When a neutral vacant Si site (VSi) (site 2 of 8) in rhombohedral SnGe2Si4 [R3m, No. 160] (42-atom supercell, elemental reference states) is calculated with r²SCAN, the ΔEf is 1.40 eV.
We ran r²SCAN on Fe at the Co position (Fe_Co) in cubic VCo3 [Pm-3m, No. 221] (site fraction 1/24) (remark: doubtful: the cells may be in different spin or electronic states, so their differences needn't come from the stated change) and found that its a-axis length is 3.518 Å, its average of the 12 shortest interatomic distances from the doping site is 2.504 Å and its relative variation of the volume per atom is 3.683 %.
We ran r²SCAN on orthorhombic Co5Al3 [Cmmm, No. 65] and found that its magnetic moment per atom is 0.73 μB/atom.
When neutral interstitial H (H_i) in tetragonal Ca4GeSe5 [I4, No. 79] (30-atom supercell, elemental reference states) is calculated with GGA-PBEsol, the ΔEf is 1.14 eV.
We ran HSE on a neutral vacant Ti site (VTi) in monoclinic TiAl6 [C2/m, No. 12] (simulation box of 56 atoms) and found that its mean density of states in a window of roughly ±0.4 eV centred on EF is 0.464 states/eV per atom.
We ran GGA-PBEsol on a monoclinic SbVO4(001) slab [P21/c, No. 14] (10.3-Å-thick slab) (remark: not the ground state) and found that its mean density of states in a window of roughly ±0.2 eV centred on EF is 0.338 states/eV per atom, its spin polarization around the Fermi energy is 93.60 % and its max. atomic spin moment ms is 1.159 μ_B.
When triclinic K3ScH5F [P1, No. 1] is calculated with r2SCAN+rVV10 (remark: doubtful), the direction-averaged hole mass mh (harmonic mean) is 2.045 m₀.
When I substituting for Te in Cu4MnTe4 [I-42m] (1 in 16) is calculated with PBEsol+DMFT, the largest paramagnetic-state d-shell local moment at long times is 3.825 μ_B and the largest instantaneous d-shell moment m_inst is 3.915 μ_B.
When a neutral vacant Sc site (VSc) in thortveitite (scandium pyrosilicate) (simulation box of 33 atoms) is calculated with GGA-PBEsol, the total spin magnetic moment of the cell is 3 μ_B and the max. atomic spin moment ms is 0.404 μ_B.
We ran r²SCAN on tetragonal NbAu2 [I4/mmm, No. 139] (remark: doubtful) and found that its mean density of states in a window of roughly ±0.2 eV centred on EF is 0.581 states/eV per atom and its mean Fermi velocity ⟨vF⟩ is 7.179 10⁵ m/s.
We ran GGA-PBEsol on a (10-10) film of Ti6NiAs2 (about 12 Å thick (on the ordered crystal's own axes), with Nb for the outermost Ti) and found that its workfunction is 4.25 eV.
We ran vdW-DF-cx on Sc2IrRhPt2Zn2 [P-4m2] (remark: doubtful: it includes the strain energy of another functional's geometry) and found that its mixing enthalpy with respect to F-43m ScRhPtZn and F-43m ScIrPtZn is -1.016 meV/atom.